First-principles data

Task: estimate the r2SCAN+rVV10 result for rhombohedral Li₃MnBiTe (space group R3̄m).
Answer: magnetisation with spins free to turn 0.00 T and net moment per magnetic atom with spins free to turn 0.00 μB

Q: What does DFT (r2SCAN) give for monoclinic Fe₇As₁₇ (space group C2/m)?
A: The density is 7.08 g/cm³, the energy above competing phases is 58 meV/atom, the cohesive energy is 3.45 eV/atom and the states at Fermi level is 0.34 per eV per atom.

Task: estimate the DFT (r2SCAN) result for Li2SiTeO6 (space group R3).
Answer: energy of formation -2.05 eV/atom

Q: What does DFT (r2SCAN) give for orthorhombic ZnAl₂Se₄ (space group Cmcm)?
A: The net moment is 0.00 μB/atom.

Task: estimate the r2SCAN+rVV10 result for monoclinic CsCe(CO₃)₂ (space group C2/c) (remark: the magnetic order is undecided).
Answer: net moment 0.10 μB/atom

Task: estimate the DFT (r2SCAN) result for monoclinic CrIr₂Ag (space group C2/m).
Answer: energy of formation -0.12 eV/atom

Q: What does DFT (r2SCAN) give for tetragonal ordered LaErMgIn₀.₅Al₀.₅ (space group P4̄m2)?
A: The mean linear thermal expansion at 300 K in the full quasi-harmonic approximation by r2SCAN is 13.3 10⁻⁶/K and the share of the positive part of the expansion at 300 K that modes with a negative Grüneisen parameter cancel, by r2SCAN is 0.00 %.

Task: estimate the r2SCAN+rVV10 result for monoclinic TlCaCd₄O(OH)₆F₅(010) surface (space group Pm).
Answer: surface energy 0.89 J/m2

Task: estimate the hybrid DFT (HSE06) result for trigonal Mn₃ReO₈ (space group P3̄m1).
Answer: calculated least direct gap 0.96 eV

Q: What does r2SCAN+rVV10 give for stannite Ag₂CdGeSe₄?
A: The net moment is 0.00 μB/atom.

Q: What does DFT (r2SCAN) give for monoclinic CuMgO₂ (space group C2/m)?
A: The volume is 9.8 Å³/atom.

Q: What does r2SCAN+rVV10 give for monoclinic FeInIrS₅ (space group C2/m)?
A: The volume is 17.2 Å³/atom.

Task: estimate the DFT (r2SCAN) result for the (110) surface of TiW2Fe (space group Fm-3m).
Answer: work function 4.65 eV

Task: estimate the r2SCAN+U result for cubic TlCu₃O₄ (space group Fm3̄m).
Answer: energy of formation -0.71 eV/atom

Task: estimate the DFT (r2SCAN) result for monoclinic Ca₄C₃ (space group Pc).
Answer: net moment 0.00 μB/atom

Task: estimate the DFT (r2SCAN) result for tetragonal Tl₂InTaS₅ (space group I4/mmm).
Answer: density 5.42 g/cm³, energy above competing phases 141 meV/atom and cohesive energy 3.96 eV/atom

Q: What does r2SCAN+rVV10 give for cubic V₃FeCo₄(110) surface (space group Im3̄m)?
A: The surface energy is 2.90 J/m2.

Q: What does DFT (r2SCAN) give for Nb4GaC2 (space group Cmcm)?
A: The calculated band gap is 0.00 eV.

Task: estimate the r2SCAN+rVV10 result for trigonal Ga₁₃Se₆ (space group P3̄) (without spin polarization).
Answer: density 5.27 g/cm³, cohesive energy 3.29 eV/atom and states at Fermi level 0.138 per eV per atom

Q: What does DFT (r2SCAN) give for tetragonal Y₄ZrSi (space group P4mm)?
A: The volume is 27.8 Å³/atom.

Q: What does AFQMC on cohesion (against r2SCAN+rVV10) give for rhombohedral ordered Mg₀.₅Hg₀.₅Se₀.₅S₀.₅ (space group R3m)?
A: The correction by AFQMC to the cohesive energy is -0.10 eV per atom.

Task: estimate the r2SCAN+U result for monoclinic Ni₃Mn₂NbO₈ (space group C2/m).
Answer: volume 11.1 Å³/atom

Task: estimate the r2SCAN+rVV10 result for Y2IrSe5 (space group C2/m).
Answer: density 7.00 g/cm³, energy above competing phases 101 meV/atom and cohesive energy 5.15 eV/atom

Task: estimate the DFT (r2SCAN) result for MgAl2Se4 (space group Fd-3m).
Answer: energy of formation -1.12 eV/atom

Task: estimate the r2SCAN+U result for monoclinic AgCo₂O₄ (space group Cm).
Answer: volume 11.7 Å³/atom

Q: What does DFT (r2SCAN) give for orthorhombic HfSn₃ (space group Cmmm)?
A: The energy of formation is -0.16 eV/atom.

Q: What does DFT (r2SCAN) give for monoclinic ordered Hf₀.₅Zr₀.₅Co₂Si (space group P2₁/m) (without spin polarization)?
A: The energy of formation is -0.52 eV/atom.

Q: What does r2SCAN+rVV10 give for trigonal Hg₃Cd₄Te₆I₂ (space group P3m1)?
A: The net moment is 0.00 μB/atom.

Task: estimate the DFT (r2SCAN) result for trigonal ScIn₅O₄ (space group P3̄).
Answer: calculated band gap 0.00 eV

Q: What does hybrid DFT (HSE06) give for cubic CsPbAsSe₃ (space group P2₁3)?
A: The calculated band gap is 1.82 eV.

Q: What does DFT (r2SCAN) give for cubic MnCu₄Sn (space group F4̄3m)?
A: The volume is 13.8 Å³/atom.

Task: estimate the hybrid DFT (HSE06) result for orthorhombic CoO (space group Cccm).
Answer: net moment 0.00 μB/atom